Crystal & Symmetry & Case & Functional & Result \\
\hline
Sc3RuC4 & Immm & - & r²SCAN & net transport spin polarization along the majority-spin direction 0.00 %; smallest unscreened plasma frequency for any polarisation direction 1.70 eV; maximum plasma frequency over all directions 3.62 eV; resistivity–MFP product 23.6 10⁻¹⁶ Ω m²; resistivity × electron MFP, best axis 15.4 10⁻¹⁶ Ω m²; resistivity–mean free path product along the least favorable axis 67.8 10⁻¹⁶ Ω m² \\
ZnAlAsTe & R3m & temperature: 300, mass of: As, mass: 121.8 & Boltzmann equation in r2SCAN+rVV10, with As's mass set to 121.8 & κl,avg (300 K, BTE, r2SCAN, mass of one element modified) 23.24 W/mK; largest principal value of the r2SCAN BTE lattice thermal conductivity tensor at 300 K with the mass of one element artificially altered 25.06 W/mK; lattice thermal conductivity along the least conductive direction at 300 K (BTE, r2SCAN, one element's atomic mass modified) 19.59 W/mK; lattice thermal conductivity anisotropy κ_max/κ_min at 300 K with one element's mass changed (BTE, r2SCAN) 1.28; isotopically pure average lattice thermal conductivity at 300 K (r2SCAN, BTE, one element's mass changed) 24.12 W/mK; mean phonon Γ/ω at 300 K (r2SCAN BTE, atomic mass of one species altered) 0.53 % \\
CuMg2InSe4 & I-4 & - & r2SCANh & mean atomic volume 25 Å3/atom \\
Zr2NbC2(101) & C2/m & - & r²SCAN & vacuum work function 3.4 eV \\